## C2I4O2Pt2 [C2/c], -0.8% biaxial strain in the (010) plane
rev-vdW-DF2 results
remark: doubtful
electron effective mass: 2.25 electron masses

## SSeSnZn [P3m1], (0001) biaxial strain, ε = +2%
r2SCAN+rVV10 results
remark: doubtful
electron effective mass: 0.16 electron masses

## scandium yttrium gallium nitride Sc₃Y₂Ga₂N₇ [R3m], pressure: 12 GPa
r2SCAN results
electron effective mass: 0.37 electron masses

## C6H4BrN3 [Fdd2]
r2SCAN+D3(BJ) results
remark: doubtful
electron effective mass: 1.45 electron masses

## Ba₂BiO₆P [Fm3̄m]
PBEsol results
electron effective mass: 0.41 electron masses

## ordered Cs₀.₅Rb₀.₅MgSb₀.₇₅As₀.₂₅ [I4mm], in the Cs₂K₂Mg₄Sb₃As lattice
MVS results
electron effective mass: 0.34 electron masses

## AlGeHSr [P3m1], (101̄0) biaxial strain, ε = -1%
MS2 results
electron effective mass: 0.27 electron masses

## GaS [R-3m], -1% biaxial strain in the (10-10) plane
r2SCAN+D3(BJ) results
electron effective mass: 0.49 electron masses

## C₁₈H₁₂Br₄ [P1̄]
r2SCAN+D3(BJ) results
remark: doubtful
electron effective mass: 0.65 electron masses

## magnesium beryllium cadmium telluride Mg₂BeCd₃Te₆ [P3m1]
LDA results
electron effective mass: 0.10 electron masses

## SeF₆ (selenium hexafluoride) [Im3̄m], pressure: 6 GPa
MN15-L results
electron effective mass: 0.65 electron masses

## C₁₄H₁₀Br₂ [P2₁/c], pressure: 1.5 GPa
HSE06+D3 results
remark: doubtful: the result may have an error that comes from the set-up or the analysis
electron effective mass: 2.25 electron masses